Formula	Symmetry	Functional	Maximum zone-centre vibrational frequency of the computational cell [cm-1]
RbAlBiH	P3m1	MACE-MPA-0 (machine-learned potential)	1464
KCd2InTeSe3	Cm	HSE06	209.2